Computed values

[RPBE//r2SCAN+rVV10] Si(100)-(2×1) surface with every dimer terminated by one H per atom, loaded with 2.5 HCl/nm², removal of one surface atom as SiCl2(g), 1.18 nm² supercell (remark: not checked against measurements; a rebuilt layer, which a real surface needn't reach; an upper bound): lowest removal energy found among the sites, with any ligands supplied by the surface = 1.24 eV